Computed values

| Compound | System | Functional | Remark | Result |
|---|---|---|---|---|
| bare Cu(111) | reaction Ru(tmm)(CO)3 → Ru(tmm)(CO)2* + CO* (Ru(tmm)(CO)3 = tricarbonyl(trimethylenemethane)ruthenium) at a full inhibitor layer of 1,3-diisopropylimidazol-2-ylidene (bound by IiPr → IiPr*; 1.3 per nm²), less one molecule per cell,, 1.48 nm² cell, gas at 10 Pa | transition-state theory on optB88-vdW//r2SCAN+rVV10 | not checked against measurements; the product can fall back, so it assumes a further step that takes 1 s; with estimated vibrations | log10 of the net rate per site in s⁻¹, ignoring competing reactions (150 °C) 2.1; log10 of the net rate per site in s⁻¹, ignoring competing reactions (250 °C) -0.7; log10 of the net rate per site in s⁻¹, ignoring competing reactions (350 °C) -2.7 |
| a-SiO2 (4.1 OH/nm²) | reaction Ru(tmm)(CO)3 → Ru(tmm)(CO)2* + CO (Ru(tmm)(CO)3 = tricarbonyl(trimethylenemethane)ruthenium) at a full inhibitor layer of (dimethylamino)dimethyl(3,3,3-trifluoropropyl)silane (bound by SiMe2(C2H4CF3)(NMe2) + H* → SiC5H10F3* + C2H7N; 2.1 per nm²), less one molecule per cell,, 1.45 nm² cell, gas at 10 Pa | transition-state theory on optB88-vdW//r2SCAN+rVV10 | not checked against measurements; one patch of a glass that a learned potential made; the slab has a lower form; with estimated vibrations | log10 of the net rate per site in s⁻¹, ignoring competing reactions (150 °C) -12.2; log10 of the net rate per site in s⁻¹, ignoring competing reactions (250 °C) -10.2; log10 of the net rate per site in s⁻¹, ignoring competing reactions (350 °C) -8.8 |
| TiN(111) with a full monolayer of O at the next-layer N lattice sites and 1/3 ML H bonded to O | reaction O-H* + Hf(NMe2)4 → O-Hf(NMe2)3* + HNMe2 (Hf(NMe2)4 = tetrakis(dimethylamido)hafnium) at a full inhibitor layer of 3-hexyne (bound by hexyne + H* → C6H11*; 3.1 per nm²), 1.62 nm² cell, gas at 10 Pa | transition-state theory on rev-vdW-DF2//r2SCAN+rVV10 | not checked against measurements; from a constrained structure, not a true saddle; the final products' energy is unknown; with estimated vibrations | log10 of the net rate per site in s⁻¹, ignoring competing reactions (150 °C) -70.7; log10 of the net rate per site in s⁻¹, ignoring competing reactions (250 °C) -58.3; log10 of the net rate per site in s⁻¹, ignoring competing reactions (350 °C) -49.7 |
| OH-terminated amorphous HfO2 (6.7 groups/nm²) bearing O-Ru(PhEt)(Et-chd·H)* formed from Ru(PhEt)(Et-chd) and O-H* | reaction Ru(PhEt)(Et-chd·H)* + H2 → RuH(PhEt)* + Et-chd·H2, 1.19 nm² cell, gas at 10 Pa | transition-state theory on HSE06-D3(BJ)//r2SCAN+rVV10 | not checked against measurements; a lower path may exist; one patch of a glass that a learned potential made; the precursor's own reaction is doubtful; the saddle may be that of another motion | log10 of the net rate per site in s⁻¹, ignoring competing reactions (150 °C) -7.4; log10 of the net rate per site in s⁻¹, ignoring competing reactions (250 °C) -5.3; log10 of the net rate per site in s⁻¹, ignoring competing reactions (350 °C) -3.8; log10 of the net rate per site in s⁻¹, ignoring competing reactions (450 °C) -2.8 |